DFT results

compound, space group, case, theory, remark, result
RbLiCuAs, P21/m, -, PET-MAD-S 1.6 (machine-learned potential), -, average volume per atom 25.4 Å³/atom
(100) Ag7Cu surface, Cmmm, 15.5 Å thick, optPBE-vdW, doubtful: it includes the strain energy of another functional's geometry, surface formation energy 1.04 J m⁻²
Ti2PdN, R-3m, "(11-20) surface, 4.4 Å film", PBEsol, -, surface formation energy 2.29 J m⁻²
SrCaAg, C2/m, "(110) surface, 12.1 Å film", r²SCAN, -, E_vac − E_F 2.50 eV
(11-20) CaPt4Sn2Y surface, P-6m2, 11.3 Å thick, HISS, -, density of states N(E) averaged over approximately E_F ± 0.2 eV 0.393 states/eV per atom
(001) GaGe2Ir surface, Cmcm, 11.7 Å thick, PBEsol, -, surface formation energy 0.97 J m⁻²
Hf5C4N, C2/m, -, r2SCAN+D3(BJ), doubtful: it includes the strain energy of another functional's geometry, E_f -1.37 eV atom⁻¹
(001) As2SSc3 surface, Immm, 11.3 Å thick, PBEsol, -, E_vac − E_F 4.17 eV
(100) BaScSn surface, P4/nmm, 9.9 Å thick, MACE-MPA-0 (machine-learned potential), -, surface formation energy 0.62 J m⁻²
(11-20) F6LiRbRu surface, P312, 10.6 Å thick, PBEsol, -, surface formation energy 0.71 J m⁻²
AgIn2NaTe4, I-42m, -, LDA, doubtful: the gap is so narrow that the bands may be inverted, reciprocal of the direction-averaged inverse hole effective mass 0.136 m₀
Sn4GeTe5, R-3m, "(11-20) surface, 6.6 Å film", PBEsol, "doubtful: the cells may differ in a second way, such as a distortion that only some of them made, so their differences needn't come from the stated change", electron affinity (EA) 4.32 eV
(11-20) CGe2Si7 surface, R3m, 7.5 Å thick, SCAN+rVV10, -, E_vac − E_F 4.68 eV
(101) Nb4SiZn surface, P4/mcc, 3.9 Å thick, r²SCAN, -, surface formation energy 2.23 J m⁻²
HfS6SnTi, P3m1, -, PBEsol+DMFT, -, largest screened d-shell local moment in the paramagnetic phase 0.000 μ_B; maximum instantaneous local moment of a d shell 1.417 μ_B
lanthanum aluminum germanide, -, "(110)-oriented film, approx. thickness 8 Å, Ga instead of the outermost Al", vdW-DF-cx, -, density of states N(E) averaged over approximately E_F ± 0.2 eV 0.470 states/eV per atom